{"formula": "hydrogenated amorphous silicon carbonitride (a-SiCN:H, 39 at.% H, Si36N22C28H54 cell)", "case": "reaction Si-CH3 + H2 → Si-H + CH4 of one molecule with one Si-CH3 bond, at one 1.87 Å bond picked as typical, with the attacked Si bonded to 1 H and 3 C, and the leaving C to 3 H and 1 Si at angles of 105°, 113° and 114° to the bond", "xc": "PBE0-D3(BJ) on r2SCAN+rVV10 geometries", "remark": "the same calculation in r2SCAN+rVV10 missed its lab check on reaction energies; the glass is a bond-switching model", "reaction energy (from the free gas and the empty glass, with the by-product removed to the gas, negative if favourable) [eV]": -0.25}
{"formula": "bare Ru(0001)", "case": "C atom (in C9H10O3Ru; bonded to 3 C, and to Ru of the surface) of reacted tricarbonyl(2,3-dimethylbutadiene)ruthenium (split into C8H10O2Ru (on Ru) and CO (on Ru)), coverage 0.99 per nm²", "xc": "r2SCAN ΔSCF on r2SCAN+rVV10 geometries", "remark": "not checked against measurements; other products may be lower", "core-level C 1s binding-energy shift (relative to C bonded to 3 C and Ru in gaseous Ru(dmbd)(CO)3, after adding the adsorbate-free surface's work function) [eV]": -1.62, "initial-state part of the C 1s shift (relative to C bonded to 3 C and Ru in gaseous Ru(dmbd)(CO)3, after adding the adsorbate-free surface's work function) [eV]": 1.08, "final-state (screening) part of the C 1s shift (relative to C bonded to 3 C and Ru in gaseous Ru(dmbd)(CO)3, after adding the adsorbate-free surface's work function) [eV]": -2.70}
{"formula": "low quartz (SiO2)", "case": "C replacing Si adjacent to Ga replacing Si, charge -1, C1 symmetry, local vibrational mode: the 2nd highest of 5, in a phonon gap", "xc": "r²SCAN", "remark": "its lab check passed, but had no case like this", "harmonic wavenumber [cm-1]": 971, "harmonic wavenumber (¹³C in place of ¹²C at the defect's C) [cm-1]": 958}
{"formula": "LuGe2", "sg": "Cmcm", "case": "r2SCAN structure, axes c < a < b", "xc": "PBEsol + Boltzmann transport with a constant mean free path", "remark": "the same calculation in r2SCAN missed its lab check; so anisotropic that a polycrystal's value can lie far from the mean", "ordinary weak-field Hall coefficient at 295 K (negative if electron-like) (field along a) [×10⁻¹⁰ m³/C]": 1.87, "ordinary weak-field Hall coefficient at 295 K (negative if electron-like) (field along b) [×10⁻¹⁰ m³/C]": 0.857, "ordinary weak-field Hall coefficient at 295 K (negative if electron-like) (field along c) [×10⁻¹⁰ m³/C]": 4.76, "ordinary weak-field Hall coefficient at 295 K (negative if electron-like) (averaged over directions) [×10⁻¹⁰ m³/C]": 2.50}
{"formula": "a-HfO2/a-InGaZn4O7 interface with a nearby oxygen vacancy", "case": "6.6 Å into the amorphous InGaZn4O7 from interface 2, at a site bonded to 1 Ga + 1 In + 2 Zn", "xc": "r²SCAN", "remark": "one site in one model; shallow levels aren't counted; a lower structure may be missing", "stable charge across the gap of amorphous InGaZn4O7 [e]": 2}
{"formula": "C substituting for O in a stack of orthorhombic Hf0.5Zr0.5O2 sandwiched between TiN(111) electrodes", "case": "1.4 Å from the electrode's outer plane at interface 1, at a site bonded to 3 Ti + 1 Zr, 6.3×10¹³ per cm²", "xc": "LAK", "remark": "one site in one model; the defect moves or rebonds away from this site; the oxide holds a little charge at the Fermi level; only its sign was checked against measurements", "shift of the electron barrier (positive if the effective work function rises) [eV]": -0.01}
{"formula": "amorphous In-Ga-Zn oxide (In:Ga:Zn = 1:3:2)", "case": "O atom (bonded to 1 Ga and 2 Zn; 2.78 Å from the defect) at an O vacancy holding one H (charge +1; as H on metal; the missing O was bonded to 3 Ga; nearest metals Ga at 1.7 Å, Ga at 2.0 Å, Ga at 2.2 Å, Ga at 3.5 Å and Ga at 3.5 Å)", "xc": "HSE06 on r2SCAN geometries", "remark": "such values missed their lab check; a learned potential made the glass", "quadrupole coupling C_Q of ¹⁷O [MHz]": 6.01}
{"formula": "NH2/NH-terminated β-Si3N4(0001) (6.0 NH2 nm⁻², 6.0 NH nm⁻²)", "case": "reaction N-H* + Si2Cl6 → N-SiCl3* + SiHCl3 (first ligand exchange; SiCl3 = trichlorosilyl), 1.50 nm² cell", "xc": "r2SCAN+rVV10", "remark": "this method missed its lab check on barriers; a higher saddle may lie on the way", "transition-state energy (relative to the separated reactants) [eV]": 0.42, "reverse barrier (from the adsorbed products) [eV]": 2.14}
{"formula": "wurtzite polymorph of GaN with As substituting for 2.08 of every 100 anions", "case": "stress-free, Ga48N47As cell, single domain", "xc": "HSE06", "remark": "not checked against measurements", "elastic constant C11 [GPa]": 357, "elastic constant C12 [GPa]": 130, "elastic constant C13 [GPa]": 94, "elastic constant C33 [GPa]": 391, "elastic constant C44 [GPa]": 98}
{"formula": "gas-phase reaction MoOF4 + Si(NH2)4 → MoO(NH2)F3 + SiF(NH2)3", "case": "second reactant: a molecular model of an amino group; surface modeled: silicon nitride", "xc": "PBE0-D3(BJ)//ωB97X-D3(BJ)", "remark": "not checked against measurements", "activation enthalpy at 298 K (from separated reactants, singlet path) [kJ/mol]": -5.2}
{"formula": "Ir(111), with a quarter layer of O in fcc hollows (2×2)", "case": "surface Ir atom (bonded to 9 Ir, and to Si of the adsorbate; 1.2 Å below the adsorbate-free surface's top heavy atom) beside intact adsorbed SiH2, coverage 0.98 per nm²", "xc": "r2SCAN on r2SCAN+rVV10 geometries", "remark": "at best metastable, as a reacted form is lower; a bond of the surface opens", "Bader charge of Ir (ground state) [e]": -0.57, "Bader charge of Ir (with the core hole, counting its charge) [e]": -0.68}
{"formula": "two-atom system of uncharged Mn and Cs in free space", "case": "lowest electronic state found, classical scattering by the repulsive part of the potential, Cs striking Mn at rest, by laboratory energy", "xc": "scalar-relativistic r2SCAN", "remark": "not checked against measurements", "nuclear stopping cross section (at 342 eV) [eV Å²]": 638, "nuclear stopping cross section (at 1026 eV) [eV Å²]": 1190, "nuclear stopping cross section (at 3419 eV) [eV Å²]": 2130, "nuclear stopping cross section (at 10258 eV) [eV Å²]": 3360}
{"formula": "gaseous MoCl4I⁻", "case": "triplet, anion of: tetrachloroiodomolybdenum", "xc": "ωB97X-D3(BJ)", "highest Hirshfeld spin population on one Cl atom": 0.11, "Hirshfeld spin population on the I atom": 0.09}
{"formula": "unsupported 5-cation-layer (111) slab cleaved from ferroelectric o-Hf0.5Zr0.5O2 (Pca21)", "case": "polar axis c, Hf and Zr in alternate planes, at +1.5% biaxial strain, with 1 × (OH⁻ added on the positive face and H⁺ added on the negative face) per 47 Å² cell", "xc": "r2SCAN on r2SCAN+rVV10 geometries", "remark": "not checked against measurements; sensitive to the arrangement of H", "vacuum level at the polarization's positive face minus that at its negative face [eV]": 0.69}
{"formula": "bare (100) face of TiN", "case": "reaction HfCl4 → HfCl3* + Cl* at a full inhibitor layer of bis(dimethylamino)dimethylsilane (bound by SiMe2(NMe2)2 → SiC4H12N* + C2H6N*; 1.1 per nm²), 1.78 nm² cell", "xc": "r2SCAN+rVV10", "remark": "not checked against measurements", "transition-state energy (relative to the separated reactants) [eV]": -2.35, "shift of the transition-state energy by the inhibitor (inhibited less uninhibited surface, each at its best site) [eV]": -0.30}
{"formula": "e + WF5(NH2) → F + WF4(NH2)+ + 2e (dissociative ionization, gas phase)", "xc": "PBE0-D3(BJ)//ωB97X-D3(BJ)", "remark": "not checked against measurements", "thermochemical threshold energy at 0 K [eV]": 12.75}
{"formula": "near-interface interstitial H atom in the Al2O3-on-GaN(0001) stack", "case": "2.5 Å into the GaN from interface 1, the Ga face, (0001), of GaN against Al2O3, bonded to 1 N at charge +1, bonded to 2 Ga at charge -1, Fermi level at the VBM of GaN, against H2 molecules", "xc": "HISS", "remark": "one site in one model; its depth differs with its charge; not checked against measurements", "formation energy (charge +1) [eV]": -1.87}
{"formula": "oxidative reaction of CH3C(O)OOH with the Si–Si linkage of the silicon model cluster Si(OH)2F–SiH3 in aqueous medium", "case": "3 further explicit waters, etchant at 1 mol/L, multistep oxidation", "xc": "r2SCAN-D4/SMD//B3LYP-D4", "remark": "this method missed its lab check", "Gibbs energy barrier at 25 °C (largest rise from the reactants or any minimum reached first) [kJ/mol]": 36.1, "log10 of the Eyring rate per bond in s⁻¹ (25 °C, 1 mol/L of etchant)": 6.5}
{"formula": "non-crystalline In-Zn oxide of metal composition In:Zn = 1:5", "case": "O atom (neighbours Zn at 1.99 Å (which has 4 O), In at 2.05 Å (5 O), In at 2.12 Å (5 O); 3.88 Å from the defect) at an O vacancy holding two H (charge 0; as two H on metals; the missing O was bonded to 1 In and 3 Zn; nearest metals Zn at 2.0 Å, Zn at 2.1 Å, In at 2.4 Å, Zn at 2.6 Å and Zn at 2.6 Å)", "xc": "r²SCAN", "remark": "such values missed their lab check; a learned potential made the glass; the sign means little, as η is near 1", "quadrupole coupling C_Q of ¹⁷O [MHz]": -4.53, "field-gradient asymmetry η": 0.96}
{"formula": "Si2N2O", "sg": "Cmc21", "case": "P on Si's site next to interstitial H, charge +1, spin 1/2, about C1 symmetry, nucleus: Si with 1 O at 1.61 Å and 3 N at 1.71 to 1.78 Å, 2.88 Å from the atom with the most spin", "xc": "PBEsol on HSE06 geometries", "remark": "this charge is never the stable one; the isotropic part lacks core polarization", "isotropic ²⁹Si hyperfine coupling a [MHz]": -1.24, "axial ²⁹Si hyperfine coupling b (A∥ = a + 2b) [MHz]": -0.53}
{"formula": "adsorbed BCl3 on 4H-SiC(0001):OH with every surface Si site bearing one OH", "case": "coverage 1.02 per nm², intact", "xc": "HSE06-D3//r2SCAN+rVV10", "remark": "not checked against measurements; an idealized termination", "adsorption energy (negative if bound) [eV]": -0.39}
{"formula": "wurtzite AlN", "sg": "P63mc", "case": "C on N's site, neutral, 1 unpaired electron, 1e20 defects/cm³", "xc": "HSE06 (partly with r2SCAN force constants) + T-matrix and Boltzmann transport", "remark": "the same calculation in r2SCAN missed its lab check; leaves out scattering by the defect's spin or reorientation; from a small supercell, whose images affect the defect strongly", "mean phonon-defect scattering rate from the mass change alone (2 THz) [ns⁻¹]": 0.00061, "mean phonon-defect scattering rate from the mass change alone (3 THz) [ns⁻¹]": 0.0030, "mean phonon-defect scattering rate from the mass change alone (4 THz) [ns⁻¹]": 0.0095, "mean phonon-defect scattering rate from the mass change alone (6 THz) [ns⁻¹]": 0.052, "mean phonon-defect scattering rate from the mass change alone (8 THz) [ns⁻¹]": 0.25, "mean phonon-defect scattering rate from the mass change alone (12 THz) [ns⁻¹]": 0.16}
{"formula": "InGaZnO4", "sg": "#10", "case": "indium–oxygen divacancy, with its cations ordered, on the In site with 6 O neighbours at a mean 2.19 Å and the O site with 3 In + 1 Zn neighbours at a mean 2.12 Å, net spin 2 μB at charge +1 and 1 μB at charge 0", "xc": "HISS", "remark": "one charge is never the lowest (negative U); such values missed their lab check", "emission width at 0 K (electron capture at charge +1) [eV]": 0.53}
{"formula": "hydroxylated monoclinic ZrO2(-111) (bridging OH density 4.5 nm⁻²)", "case": "band of the O-H stretch of OH bonded to two Zr (the lower in wavenumber of 2 such; one mode per cell) at the reacting site after the step O-H* + MoO2Cl2 → O-MoO2Cl* + HCl, 1.3 nm² cell", "xc": "GGA-PBEsol", "remark": "not checked against measurements; the product may have lower forms; rough, from few k-points", "infrared intensity (per cell, summed over both in-plane directions) [km/mol]": 22}